Calculated properties

[r2SCAN] SrAuP (I-4m2), (100) surface, 4.3 Å film (remark: doubtful): electronic DOS in a window of about ±0.2 eV centered on the Fermi energy = 0.315 states/eV per atom
[r2SCAN] tetragonal RhAl4Ge (I41/amd, No. 141), (110) surface, 6.3 Å film: electronic DOS in a window of about ±0.2 eV centered on the Fermi energy = 0.403 states/eV per atom
[PBEsol] trigonal Ge3Si2C (P3m1, No. 156), (11-20) surface, 7.3 Å film: electronic DOS in a window of about ±0.2 eV centered on the Fermi energy = 0.256 states/eV per atom
[TASK] Au2Ag3, (0001) slab, about 12 Å thick ({111} on the underlying cubic axes), with Pd for the outermost Ag: electronic DOS in a window of about ±0.2 eV centered on the Fermi energy = 0.490 states/eV per atom
[HSE06] orthorhombic MnFe7 (Cmmm, No. 65), (100) surface, 6.9 Å film: electronic DOS in a window of about ±0.2 eV centered on the Fermi energy = 0.323 states/eV per atom, spin polarisation of the electronic states near the Fermi level = -6.74 %, max. atomic spin moment ms = 4.152 μ_B
[r2SCAN+SOC] tetragonal NbPt8 (I4/mmm, No. 139), (001) surface, 5.9 Å film: electronic DOS in a window of about ±0.2 eV centered on the Fermi energy = 0.959 states/eV per atom
[HSE03] monoclinic Fe2Co2Al7 (C2/m, No. 12), (010) surface, 7.4 Å film: electronic DOS in a window of about ±0.2 eV centered on the Fermi energy = 0.215 states/eV per atom, spin polarisation of the electronic states near the Fermi level = 46.97 %, max. atomic spin moment ms = 2.485 μ_B
[r2SCAN] tetragonal Fe4NiAl5 (P4/mmm, No. 123), (110) surface, 8.1 Å film: electronic DOS in a window of about ±0.2 eV centered on the Fermi energy = 0.478 states/eV per atom, spin polarisation of the electronic states near the Fermi level = -34.83 %, max. atomic spin moment ms = 2.746 μ_B
[HISS] Pd5SnTe2 (I4/mmm), sheet, 1 layer: electronic DOS in a window of about ±0.2 eV centered on the Fermi energy = 0.322 states/eV per atom
[PBEsol] FeAlGe (P4/nmm): electronic DOS in a window of about ±0.2 eV centered on the Fermi energy = 0.646 states/eV per atom, Voigt–Reuss–Hill shear modulus = 78.22 GPa, VRH Young's modulus = 198.5 GPa, C11 = 254.6 GPa, C12 = 54.86 GPa, C13 = 97.29 GPa
[r2SCAN] orthorhombic TaWMo2 (Immm, No. 71), (010) surface, 11.2 Å film: electronic DOS in a window of about ±0.2 eV centered on the Fermi energy = 0.678 states/eV per atom
[LDA] orthorhombic WPd2 (Immm, No. 71), (100) surface, 4.1 Å film (remark: doubtful): electronic DOS in a window of about ±0.2 eV centered on the Fermi energy = 1.174 states/eV per atom
[r2SCAN] Ag2In (Cmcm): electronic DOS in a window of about ±0.2 eV centered on the Fermi energy = 0.261 states/eV per atom
[r2SCAN+rVV10] orthorhombic Ti2RuCoSi2 (Pmn21, No. 31), (010) surface, 12.2 Å film: electronic DOS in a window of about ±0.2 eV centered on the Fermi energy = 0.749 states/eV per atom
[HSEsol] cubic thorium monoselenide (ThSe) (Pm-3m, No. 221), (110) surface, 10.2 Å film: electronic DOS in a window of about ±0.2 eV centered on the Fermi energy = 0.776 states/eV per atom
[r2SCAN] RhPtPd4, (001) film, about 13 Å thick (on the ordered crystal's own axes), with Ni for the outermost Pd: electronic DOS in a window of about ±0.2 eV centered on the Fermi energy = 1.049 states/eV per atom, spin polarisation of the electronic states near the Fermi level = -60.30 %, max. atomic spin moment ms = 1.447 μ_B